Calculated properties

Crystal & Symmetry & System & Method & Result \\
\hline
Ag$_{2}$Zn(CO$_{3}$)$_{2}$ & R-3, No. 148 & O-site N & the study of a defect (r2SCAN, against HSE06's band edges) & defect formation energy at mid-gap under the most favorable growth conditions 3.58 eV \\
AgCuHgGeTe$_{4}$ & I-4, No. 82 & H at an interstitial site & the study of a defect (r2SCAN, against HSE06's band edges) & defect formation energy at mid-gap under the most favorable growth conditions 1.40 eV \\
Zn3BeSe4 & P-43m & Bi on Se's site & the study of a defect (r2SCAN, against HSE06's band edges) & defect formation energy at mid-gap under the most favorable growth conditions 1.76 eV \\
SnGe$_{2}$O$_{6}$ & C2/c, No. 15 & O interstitial & the study of a defect (r2SCAN, against HSE06's band edges) & defect formation energy at mid-gap under the most favorable growth conditions 3.05 eV; formation energy of the interstitial with the Fermi level at midgap, referenced to the pure element 1.95 eV \\
Lu$_{3}$ScS$_{6}$ & R3, No. 146 & Lu-site Ca & the study of a defect (r2SCAN, against HSE06's band edges) & defect formation energy at mid-gap under the most favorable growth conditions 0.21 eV \\
Cu$_{2}$GeO$_{3}$ & Cc, No. 9 & Ge-site As & the study of a defect (r2SCAN, against HSE06's band edges, with one trapped carrier's self-interaction removed) & defect formation energy at mid-gap under the most favorable growth conditions -0.02 eV; ΔH$_{f}$ of the defect at E$_{F}$ = E$_{VBM}$ + E$_{g}$/2 on its energetically preferred site, in its most favorable growth limit -0.02 eV \\
Ga$_{2}$SnO$_{4}$ & Ama2, No. 40 & H at an interstitial site & the study of a defect (r2SCAN, against HSE06's band edges) & defect formation energy at mid-gap under the most favorable growth conditions 1.11 eV \\
MgZrO3 & R3c & Sc on Zr's site & the study of a defect (r2SCAN, against HSE06's band edges, with one trapped carrier's self-interaction removed) & defect formation energy at mid-gap under the most favorable growth conditions -0.15 eV \\
vysotskite (PdS) & P4$_{2}$/m, No. 84 & Li at an interstitial site & the study of a defect (r2SCAN, against HSE06's band edges) & defect formation energy at mid-gap under the most favorable growth conditions 0.22 eV; formation energy of the interstitial with the Fermi level at midgap, referenced to the pure element -1.62 eV \\
kesterite Cu$_{2}$BeSnSe$_{4}$ & - & H at an interstitial site & the study of a defect (r2SCAN, against HSE06's band edges) & defect formation energy at mid-gap under the most favorable growth conditions 1.66 eV \\
TeSO$_{4}$ & Cc, No. 9 & Te-site Al & the study of a defect (r2SCAN, against HSE06's band edges) & defect formation energy at mid-gap under the most favorable growth conditions 1.72 eV \\
MgZn$_{3}$Se$_{4}$ & P-43m, No. 215 & Mg-site Ag & the study of a defect (r2SCAN, against HSE06's band edges, with one trapped carrier's self-interaction removed) & defect formation energy at mid-gap under the most favorable growth conditions 0.32 eV \\